Calculated properties

Calculations on SrPt2In4 (space group Pnma, No. 62) with r2SCAN yield a ⟨V_Bader⟩(Sr) of 18.3 Å³, a ⟨V_Bader⟩(Pt) of 26.7 Å³ and a ⟨V_Bader⟩(In) of 21.2 Å³.
With r2SCAN+rVV10, we obtain for Sr2Pt2Sb (space group Immm, No. 71) a ⟨V_Bader⟩(Sr) of 18.6 Å³, a ⟨V_Bader⟩(Pt) of 27.5 Å³ and a ⟨V_Bader⟩(Sb) of 30.3 Å³.
With r2SCAN, we obtain for TiNb3In (space group C2/m, No. 12) a ⟨V_Bader⟩(Ti) of 12.2 Å³, a ⟨V_Bader⟩(Nb) of 19.5 Å³ and a ⟨V_Bader⟩(In) of 21.8 Å³.
Calculations on KLaMnTe3 (space group Cmcm, No. 63) with r2SCAN+rVV10 yield a ⟨V_Bader⟩(K) of 23.0 Å³, a ⟨V_Bader⟩(La) of 23.3 Å³, a ⟨V_Bader⟩(Mn) of 16.6 Å³ and a ⟨V_Bader⟩(Te) of 49.8 Å³.
With r2SCAN, we obtain for YMgCu2Ga2 (space group P-3m1, No. 164) a ⟨V_Bader⟩(Y) of 16.5 Å³, a ⟨V_Bader⟩(Mg) of 5.7 Å³, a ⟨V_Bader⟩(Cu) of 19.3 Å³ and a ⟨V_Bader⟩(Ga) of 21.7 Å³.
With r2SCAN, we obtain for AlBO3 (space group Pnma, No. 62) a ⟨V_Bader⟩(Al) of 3.3 Å³, a ⟨V_Bader⟩(B) of 1.3 Å³ and a ⟨V_Bader⟩(O) of 12.1 Å³.
Calculations on PbGa2ZrCl8 (space group P2/m, No. 10) with r2SCAN+rVV10 yield a ⟨V_Bader⟩(Pb) of 24.9 Å³, a ⟨V_Bader⟩(Ga) of 24.3 Å³, a ⟨V_Bader⟩(Zr) of 11.8 Å³ and a ⟨V_Bader⟩(Cl) of 32.5 Å³.
With r2SCAN, we obtain for spinel Si3N4 a ⟨V_Bader⟩(Si) of 3.0 Å³ and a ⟨V_Bader⟩(N) of 12.2 Å³.